gas-phase dissociative attachment (e + TiF$_4$(OH$_2$) → F + TiF$_3$(OH$_2$)⁻, anion made up of weakly associated fragments) | CCSD(T)//ωB97X-D3(BJ) (remark: not checked against measurements; some of this molecule's thresholds have a large triples correction; a ground state's spin is unsure) | reaction threshold energy from thermochemistry at 0 K: 4.91 eV
tungsten silicide (WSi$_2$) (space group I4/mmm), Y incorporated on the W sublattice | RPBE on r2SCAN geometries (remark: not checked against measurements; may not be converged with the cell's size) | Y impurity formation energy, referenced to bulk Y and bulk W: 2.54 eV
Si(100)-(2×1) with two Cl atoms per dimer, one at each end, O atom (in C4H11O3P; bonded to H and P; donating an H bond to Cl; one of 2 alike) of reacted BuPO3H2 (bonded to the surface, from which Cl came loose), areal coverage of 0.42 per square nanometer | r2SCAN+rVV10 (remark: other products may be lower) | bond distance R(O–H): 1.00 Å | bond distance R(O–P): 1.55 Å | H···Cl distance of the donated hydrogen bond: 2.02 Å | height along the surface normal, measured from the adsorbate-free slab's topmost heavy atom: 1.6 Å
the reaction Mo(CH2CHCHCH2)3* → Mo(CH2CHCHCH2)2(CH2CHCCH2)* + H* on Mo(110) precovered with 11.4 H per nm², 1.75 nm² cell | rev-vdW-DF2 (remark: this method missed its lab check on clean surfaces' barriers; the clean surface was searched harder than the layer) | E$_{TS}$(covered) − E$_{TS}$(clean), both relative to the gas phase: 3.10 eV
β-Si$_3$N$_4$(0001) surface terminated with 6.0 NH$_2$ and 6.0 NH per nm², band of the bend of NH bonded to two Si (the highest in wavenumber of 3 such; one mode per cell) at the reacting site after the step N-H* + B2H6 → N-B2H5* + H2, in-plane cell area of 1.5 nm² | r2SCAN+rVV10 (remark: such values missed their lab check in r2SCAN+rVV10; the product may have lower forms) | ω$_{harm}$: 1236 cm-1 | harmonic freq. (deuterated, H → D): 1015 cm-1
H interstitial in amorphous In-Sn-Zn-O (In:Sn:Zn = 1:1:1), averaged over sites | DD-PBE0 (remark: a learned potential made the glass; not checked against measurements; in r2SCAN it would probably ionise first at some sites; a larger cell would probably lower r2SCAN's barrier at some sites) | lowest E$_m$ for one H jump from metal to metal, charge -1: 1.01 eV
pristine RuO$_2$(110), ordered monolayer of the carboxylic acid C9H18O2 (R-COOH → RCOO* + H*, R = octyl, H* on a surface anion), surface density 5.1 molecules per nm², 2 in each cell | optB88-vdW on rev-vdW-DF2 geometries (remark: not checked against measurements; r2SCAN+rVV10's magnetism here may be an artefact; not every molecule is bonded to the surface; protons moved, so the layer isn't quite the equation's product; without spin, though the layer may be magnetic) | reaction energy per molecule relative to the uncoated surface and gas-phase molecules (negative = favorable): -2.78 eV
bixbyite In$_2$O$_3$, N incorporated on the O sublattice complexed with Sn incorporated on the In sublattice, ground-state configuration in each charge state | DD-r2SCAN (remark: the supercell may bias an open shell's anisotropy; not checked against measurements) | lowest eigenvalue of the elastic dipole tensor in charge state +1, with the Fermi level at the VBM (positive for lattice expansion): -1.2 eV | second-largest principal value of the elastic dipole tensor P$_{ij}$ at q = +1 with the Fermi level at the valence band edge (positive sign for expansion): 0.3 eV | largest principal value of the elastic dipole tensor in charge state +1 with the Fermi level at the VBM (positive for lattice expansion): 2.3 eV
fluorinated β-Ga$_2$O$_3$(010) with 11.6 F/nm², ligand transfer F* + SiF3Cl → Cl* + SiF4, which hands Cl to a top Ga atom (originally bonded to 3 F and 2 O), surface area of 1.37 nm² per cell | r2SCAN+rVV10 (remark: not checked against measurements; includes a rearrangement after desorption; the ligand ends on another atom; the surface is metastable, as it has a lower form) | product desorption energy: -0.20 eV
gas-phase dissociative electron attachment e⁻ + Hf(GeH3)(NMe2)3 → Hf(NMe2)3⁻ + GeH3 | PBE0-D3(BJ)//ωB97X-D3(BJ) (remark: not checked against measurements) | reaction threshold energy from thermochemistry at 0 K: 3.01 eV
a Si vacancy near the interface of SiO2 on Si0.75Ge0.25(001) strained to Si, 3.5 Å into the Si0.75Ge0.25 from interface 1, at a site bonded to 1 Ge + 3 Si | HSE06 hybrid DFT (remark: one site in one model; a metastable level; the defect moves or rebonds away from this site; a nearby site is lower; a lower state of another sort isn't counted; this method missed its lab check) | thermodynamic charge-state transition energy (+2/+1) from the valence band top of Si$_{0.75}$Ge$_{0.25}$: 0.00 eV | energy from the +2/+1 defect transition level up to the Si$_{0.75}$Ge$_{0.25}$ CBM: 0.92 eV | defect level (+2/+1) above E$_V$ of a-SiO$_2$: 3.73 eV | thermodynamic transition level (+2/+1), energy below the conduction band minimum of amorphous SiO$_2$: 3.74 eV
rutile GeO$_2$ (space group P4$_2$/mnm), vanadium incorporated on the Ge sublattice, charge 0, spin 1/2, about D2h symmetry, nucleus: O with 2 Ge at 1.88 Å and 1 V at 1.92 Å, 1.92 Å from the atom with the most spin, mean of 2 alike | DD-PBE0 on HSE06 geometries | ¹⁷O A$_{iso}$: 4.41 MHz | axial component of the ¹⁷O hyperfine tensor, (A∥ − A$_{iso}$)/2: 0.79 MHz | electric quadrupole interaction constant eQV_zz/h of O-17: 6.20 MHz | N↑ − N↓ in the atom's Voronoi cell: -0.013 electrons
iridium oxide (IrO$_2$) (space group P4$_2$/mnm), vacancy-mediated Be diffusion, occupying the Ir lattice site, associated with a missing Ir atom | PBEsol on r2SCAN geometries (remark: not checked against measurements; a structure wasn't relaxed in its final electronic state; a lower path may be missing; activation energies built on it missed their lab check) | energy barrier for migration parallel to [1$\bar{1}$0]: 3.66 eV | upper limit on the migration energy for diffusion in all three dimensions: 4.13 eV | E$_{saddle}$,max (solute hops) − E$_{min}$ (solute–vacancy pair): 3.77 eV
monoclinic HfO2 (space group P21/c), interstitial Ni, net spin 1 μB at charge +1 and 0 μB at charge 0 | HSE06 + one-dimensional multiphonon theory (remark: a lower electronic state was found; one vibration describes it poorly; other routes probably dominate; such values missed their lab check badly, and real capture can be far faster) | direct MPE electron capture cross section at room temperature (initial charge +1): 2.7e-18 cm² | direct MPE electron capture cross section at 150 K (initial charge +1): 8.8e-22 cm² | direct MPE electron capture cross section at 450 K (initial charge +1): 4.7e-17 cm² | electron capture coefficient C$_n$ at room temperature by direct multiphonon capture, initial charge state +1: 2.5e-11 cm³/s | activation energy of the electron capture cross-section near 300 K, charge state +1: 0.22 eV
gaseous MnS2, name: manganese disulfide | binary-encounter-Bethe (BEB) theory on G0W0 levels//ωB97X-D3(BJ) (remark: not checked against measurements; spin-contaminated) | k$_{ion}$ (Maxwellian electrons, k$_{BT}$ = 2 eV): 5.1e-16 m³/s | k$_{ion}$ (Maxwellian electrons, k$_{BT}$ = 3 eV): 3.8e-15 m³/s | k$_{ion}$ (Maxwellian electrons, k$_{BT}$ = 5 eV): 2.2e-14 m³/s | k$_{ion}$ (Maxwellian electrons, k$_{BT}$ = 10 eV): 9.6e-14 m³/s
an extra Mo atom in amorphous Hf2Si2O5N2, charge +4, mean over cells' lowest sites | r2SCAN meta-GGA (remark: a learned potential made the glass) | QTAIM charge of Mo: 2.10 e | total spin moment M$_{tot}$: 2 μ_B
amorphous SiO$_2$ surface model (OH coverage = 4.1 nm⁻²), band of the rock of CH3 bonded to C (mixed with the N-C stretch of CH2 bonded to C and N; C-C stretch of CH3 bonded to C; the 2nd highest in wavenumber of 3 such; one mode per cell) at the reacting site before the step O-H* + O-Hf(NEtMe)3* → (O)2Hf(NEtMe)2* + HNEtMe (earlier: Hf(NEtMe)4 binds at O-H and loses NEtMe as HNEtMe), in-plane cell area of 1.5 nm² | r2SCAN+rVV10 (remark: such values missed their lab check in r2SCAN+rVV10; one small patch, and a learned potential made the glass) | ω$_{harm}$: 899 cm-1 | harmonic freq. (deuterated, H → D): 733 cm-1
single Co adatom on the Ru(0001) surface alloy with 25 at.% Sb in the outermost layer | DFT (PBEsol) (remark: the same calculation in r2SCAN+rVV10 missed its lab check on metal adatoms; the added element's arrangement is assumed) | adsorption energy relative to the free atom (negative = bound): -4.295 eV
amorphous InZnO_x (In/Zn = 1/1), In atom (bonded to 5 O; to 6 O without the defect; 2.06 Å from the defect) at an O vacancy (charge 0; the missing O was bonded to 2 In and 2 Zn; nearest metals Zn at 1.7 Å, In at 1.8 Å, In at 2.1 Å, Zn at 2.3 Å and Zn at 3.0 Å) | r2SCAN meta-GGA (remark: such values missed their lab check, which had only other elements; a learned potential made the glass; the sign means little, as η is near 1) | ¹¹⁵In quadrupolar coupling constant C_Q: -118 MHz | electric-field-gradient (EFG) asymmetry η: 0.93
cleavage of hydrogen from surface-bound CH$_3$C(CH$_3$)NH, with CH$_3$C(CH$_3$)N and H both staying adsorbed, on NiAl(100) terminated by aluminum | RPBE//rev-vdW-DF2 | energy barrier for the surface reaction from the adsorbed initial state: 1.30 eV | E$_{TS}$ relative to the gas-phase reactant: -0.14 eV
bare W(110), reaction ZnEt* → Zn* + Et* (further dissociation; following ZnEt2 → ZnEt* + Et*; the grafted Zn is bonded to three W of the surface), 1.13 nm² cell | r2SCAN+rVV10 (remark: not checked against measurements; the saddle may be that of another motion) | activation energy barrier (E$_a$): 0.28 eV | reverse barrier: 0.30 eV
cleavage of iodine from surface-bound MoOI$_2$, with MoOI and I both staying adsorbed, on Mo$_5$Si$_3$(110) terminated by silicon | RPBE//rev-vdW-DF2 (remark: the barrier may be too low, as DFT didn't follow the whole path) | energy barrier for the surface reaction from the adsorbed initial state: 0.72 eV
CdSe:Ga (wurtzite, P6₃mc) with Ga replacing 2.78% of the Cd atoms (4.9×10²⁰ cm⁻³), without spin-orbit coupling, r2SCAN+rVV10 cell size and shape kept as before doping, periodically spaced neutral dopants | LAK on r2SCAN geometries (remark: the same calculation in HSE06 missed its lab check) | optical effective mass for E ∥ c (pure host, rigid bands, equal electron count): 0.317 m0 | in-plane (⊥ c) electron optical mass for the rigid-band host at equal carrier concentration: 0.349 m0
gallium antimonide (GaSb) (space group F$\bar{4}$3m), P on Sb's site at the Sb core of the 30° Shockley partial, Burgers vector 1/6⟨112⟩, line along ⟨110⟩, glide plane (111), core structure: glide set, with its core atoms paired along the line, one defect per 17.3 Å of line | HSE06 on r2SCAN geometries (remark: the same calculation in r2SCAN missed its lab check in Si; an electronic state is unsure) | defect–dislocation binding energy at E$_F$ = E$_V$ + 0.1 eV, positive for attraction: 0.28 eV | defect–dislocation binding energy at E$_F$ = E$_V$ + 0.65 eV, positive for attraction: 0.28 eV
amorphous 2:3:1 indium-gallium-zinc oxide, O atom (bonded to 2 Ga and 1 Zn; 3.54 Å from the defect) at interstitial H (charge +1; as a hydroxyl; nearest metals Ga at 2.5 Å, In at 2.6 Å, In at 2.8 Å, In at 2.8 Å and In at 3.1 Å) | r2SCAN meta-GGA (remark: not checked against measurements; a learned potential made the glass; without the cell's charged background, about 0.2 eV higher per unit of positive charge; with the core hole its sign may differ) | O 1s binding energy shift without final-state effects, relative to the O average in the defect-free film: -0.17 eV | initial-state O 1s core-level shift (CLS) from the same atom's binding energy in the pristine structure: -0.07 eV
alpha-Al$_2$O$_3$ (space group R$\bar{3}$c), La incorporated on the Al sublattice complexed with Zn incorporated on the Al sublattice, charge 0, spin 1/2, about C1 symmetry, nucleus: Al with 6 O at 1.80 to 1.98 Å, 1.97 Å from the atom with the most spin | HSE06 hybrid DFT | N↑ − N↓ in the atom's Voronoi cell: -0.008 electrons | l = 0 projected spin population in the atom's PAW sphere: -0.002 electrons | integrated p spin density inside the atomic PAW sphere: -0.004 electrons | N$_d$↑ − N$_d$↓ in the atom's PAW sphere: -0.002 electrons
amorphous In-Ga-Zn oxide (In:Ga:Zn = 2:1:2), O atom (bonded to 2 In and 2 Zn; 3.66 Å from the defect) at interstitial H (charge -1; as a hydroxyl; nearest metals Zn at 2.4 Å, Zn at 2.5 Å, In at 2.7 Å, In at 2.9 Å and In at 3.0 Å) | r2SCAN meta-GGA (remark: such values missed their lab check; a learned potential made the glass; it may ionize in a larger cell; metals trap two of the electrons, and in HSE06 such forms are almost never as stable as charge +1; includes a lasting rearrangement of the glass) | NQCC C_Q for ¹⁷O: 2.61 MHz | electric-field-gradient (EFG) asymmetry η: 0.83
single Na atom adsorbed on Zn(0001) | transition-state theory on PBEsol with r2SCAN+rVV10's prefactor (remark: the same calculation in r2SCAN+rVV10 missed its lab check on barriers; a barrier under about 0.01 eV isn't resolved; only a scale, as the barrier is under 3 kT) | hop frequency per pathway in the easiest direction at 25 °C: 1.2e+12 s⁻¹ | hop frequency per pathway in the easiest direction at 100 °C: 1.2e+12 s⁻¹ | hop frequency per pathway in the easiest direction at 250 °C: 1.2e+12 s⁻¹ | hop frequency per pathway in the easiest direction at 400 °C: 1.2e+12 s⁻¹
4H-SiC, S incorporated on the C sublattice complexed with the F interstitial, 4H polytype, charge +1, on the C site with 4 Si at 1.88 to 1.90 Å, atom: F with 3 Si at 1.91 to 1.93 Å, 1 S at 2.23 Å and 5 C at 2.29 to 2.35 Å, part of the defect | r2SCAN meta-GGA | ground-state q$_{Bader}$(F): -0.95 e
the reaction (MeCp)* → cyclo[C(CH3)CHCCHCH]* + H* on Al-terminated D023-ZrAl3(110) | rev-vdW-DF2 (remark: not checked against measurements) | energy of reaction with all species adsorbed separately: 0.31 eV
oxygen vacancy (V_O) in the vicinity of the Al$_2$SiO$_5$/GaN(0001) interface, 1.1 Å into the amorphous Al2SiO5 from interface 2, the N face, (000-1), of GaN against Al2SiO5, total charge 0, reaction: among the atoms of the O vacancy + H2, a step that breaks Al-Si and H-H and forms Al-H, Al-H, Al-H, O-Si and Si-H | HSE06 hybrid DFT (remark: one path at one site in one model; not checked against measurements) | IS energy referenced to the separated reactants, neutral site and gas-phase H$_2$: 0.22 eV | E$_{FS}$ relative to neutral site + H$_2$(g): 0.02 eV
Ni2Al3 (space group P-3m1), cleavage on the (01-12) plane, D513 structure, cut between atomic planes 1.83 Å apart, with Ni and Al outermost on both sides | r2SCAN meta-GGA (remark: the indices depend on the axes' setting, which may be turned 180° about c from the usual one) | rigid-body separation energy E$_{sep}$ at a crack opening of 0.15 Å: 0.117 J/m2 | rigid-body separation energy E$_{sep}$ at a crack opening of 0.3 Å: 0.404 J/m2 | rigid-body separation energy E$_{sep}$ at a crack opening of 0.45 Å: 0.786 J/m2 | rigid-body separation energy E$_{sep}$ at a crack opening of 0.6 Å: 1.205 J/m2 | rigid-body separation energy E$_{sep}$ at a crack opening of 0.8 Å: 1.758 J/m2 | rigid-body separation energy E$_{sep}$ at a crack opening of 1.05 Å: 2.377 J/m2